crystal	space group	system	method	remark	result
HfZrCu	P4/mmm	on the lattice of HfTiCu	HSE06 hybrid DFT	-	D(E) averaged from about 0.2 eV below to about 0.2 eV above EF 0.382 states/eV per atom
MgAgAs	P4/nmm	on the lattice of MgAgSb	DFT-LDA	-	D(E) averaged from about 0.2 eV below to about 0.2 eV above EF 0.131 states/eV per atom
MoRuIrO6	P3m1	-	PBEsol+U	-	D(E) averaged from about 0.2 eV below to about 0.2 eV above EF 0.259 states/eV per atom; spin polarization ratio near the Fermi energy 4.32 %; maximum spin magnetic moment on a single atom 1.884 Bohr magnetons
P2V	No. 12	ε_[001] = +1.6%, uniaxial	DFT (PBEsol)	-	D(E) averaged from about 0.2 eV below to about 0.2 eV above EF 0.202 states/eV per atom; strain energy per atom 3.450 meV atom⁻¹; applied uniaxial stress (σ > 0 for tension) 5.059 GPa
ordered BaGa0.5Al3.5	No. 115	-	WC	doubtful	D(E) averaged from about 0.2 eV below to about 0.2 eV above EF 0.249 states/eV per atom
AuInTe4	No. 12	-1.5% biaxial strain parallel to (001)	v2-sregTM	-	D(E) averaged from about 0.2 eV below to about 0.2 eV above EF 0.473 states/eV per atom
C49 Si2Ti	-	+4.5% strain along [001], no Poisson relaxation	HSE06 hybrid DFT	-	D(E) averaged from about 0.2 eV below to about 0.2 eV above EF 0.222 states/eV per atom; strain energy per atom 28.14 meV atom⁻¹; applied uniaxial stress (σ > 0 for tension) 13.65 GPa
N4ScZr3	No. 65	-	DFT-LDA	-	D(E) averaged from about 0.2 eV below to about 0.2 eV above EF 0.290 states/eV per atom
GaGeInTe3	No. 156	-	WC	-	D(E) averaged from about 0.2 eV below to about 0.2 eV above EF 0.384 states/eV per atom
SnSi7	R3m	on the lattice of GeSi7	DFT (PBEsol)	-	D(E) averaged from about 0.2 eV below to about 0.2 eV above EF 0.111 states/eV per atom
BiCu2LiS4	No. 121	(001) in-plane biaxial strain of +1.5%, no out-of-plane cell relaxation	MS1	-	D(E) averaged from about 0.2 eV below to about 0.2 eV above EF 0.401 states/eV per atom
PdPtScSn	No. 216	-	HSE06 hybrid DFT	-	D(E) averaged from about 0.2 eV below to about 0.2 eV above EF 0.358 states/eV per atom; Fermi velocity averaged over the Fermi surface 7.240 10⁵ m/s; G_VRH 36.37 GPa; aggregate Young's modulus Y (VRH) 100.9 GPa; elastic stiffness coefficient c11 167.6 GPa; elastic stiffness coefficient c12 138.9 GPa
AlTa5	No. 65	-	HSE06 hybrid DFT	-	D(E) averaged from about 0.2 eV below to about 0.2 eV above EF 0.778 states/eV per atom
IrLiNiZr	No. 216	-	DFT (PBEsol)	-	D(E) averaged from about 0.2 eV below to about 0.2 eV above EF 0.351 states/eV per atom; Fermi velocity averaged over the Fermi surface 3.386 10⁵ m/s; G_VRH 20.19 GPa; aggregate Young's modulus Y (VRH) 57.96 GPa; elastic stiffness coefficient c11 151.9 GPa; elastic stiffness coefficient c12 148.8 GPa
AsTe2	No. 12	-	r2SCAN+D3(BJ)	-	D(E) averaged from about 0.2 eV below to about 0.2 eV above EF 0.359 states/eV per atom
Zn2RuGa3	R-3m	-	DFT (PBEsol)	-	D(E) averaged from about 0.2 eV below to about 0.2 eV above EF 0.246 states/eV per atom; G_VRH 50.71 GPa; aggregate Young's modulus Y (VRH) 131.7 GPa; elastic stiffness coefficient c11 142.3 GPa; elastic stiffness coefficient c12 58.26 GPa; elastic stiffness coefficient c13 101.2 GPa